Calculated properties

[ωB97M-V//ωB97X-D3(BJ)] the gas-phase dissociation Bi(vinyl)2 → Bi(vinyl) + C2H3 (remark: not checked against measurements): bond dissociation energy at 0 K = 2.22 eV
[r2SCAN-D4//ωB97X-D3(BJ)] gas-phase dissociation Ge(CH2Ph)Cl3 → GeCl3 + CH2Ph (remark: not checked against measurements): bond dissociation energy at 0 K = 2.52 eV
[B2GP-PLYP-D3(BJ)//ωB97X-D3(BJ)] I–H bond in gas-phase HI (remark: not checked against measurements): bond dissociation energy at 0 K = 2.87 eV
[B2GP-PLYP-D3(BJ)//ωB97X-D3(BJ)] the gas-phase dissociation TiClBr → TiCl + Br (remark: not checked against measurements): bond dissociation energy at 0 K = 4.44 eV
[ωB97M-V//ωB97X-D3(BJ)] gas-phase dissociation AlCl3(NCMe) → AlCl2(NCMe) + Cl, NCMe: acetonitrile (remark: not checked against measurements): bond dissociation energy at 0 K = 5.43 eV
[ωB97M-V//ωB97X-D3(BJ)] SiHClI + Cl channel of gas-phase SiHCl2I dissociation (remark: not checked against measurements): bond dissociation energy at 0 K = 4.66 eV
[ωB97M-V//ωB97X-D3(BJ)] gas-phase dissociation GeEt3 → GeEt2 + C2H5 (remark: not checked against measurements): bond dissociation energy at 0 K = 1.88 eV
[CCSD(T)//ωB97X-D3(BJ)] B(PH3) + Cl channel of gas-phase BCl(PH3) dissociation (remark: not checked against measurements; a ground state's spin is unsure; the neutral has a lower form): bond dissociation energy at 0 K = 4.83 eV
[PBE0-D3(BJ)//ωB97X-D3(BJ)] the gas-phase dissociation InH2F → InHF + H (remark: not checked against measurements): bond dissociation energy at 0 K = 2.79 eV
[r2SCAN-D4//ωB97X-D3(BJ)] gas-phase dissociation SiCl2(PMe3) → SiCl2 + PMe3 (remark: not checked against measurements): bond dissociation energy at 0 K = 1.23 eV
[B2GP-PLYP-D3(BJ)//ωB97X-D3(BJ)] the gas-phase dissociation PdF4 → PdF3 + F (remark: not checked against measurements): bond dissociation energy at 0 K = 1.62 eV
[CCSD(T)//ωB97X-D3(BJ)] BBr + Cl channel of gas-phase BClBr dissociation (remark: not checked against measurements): bond dissociation energy at 0 K = 3.40 eV
[B2GP-PLYP-D3(BJ)//ωB97X-D3(BJ)] gas-phase dissociation MoCl4(PMe3) → MoCl4 + PMe3 (remark: not checked against measurements): bond dissociation energy at 0 K = 1.60 eV
[r2SCAN-D4//ωB97X-D3(BJ)] WSCl3 + Cl channel of gas-phase WSCl4 dissociation (remark: not checked against measurements): bond dissociation energy at 0 K = 3.12 eV
[ωB97M-V//ωB97X-D3(BJ)] CFBr2 + H channel of gas-phase CHFBr2 dissociation (remark: not checked against measurements): bond dissociation energy at 0 K = 4.12 eV
[CCSD(T)//ωB97X-D3(BJ)] gas-phase dissociation BH(NMe3) → BH + NMe3 (remark: not checked against measurements; a ground state's spin is unsure): bond dissociation energy at 0 K = 1.05 eV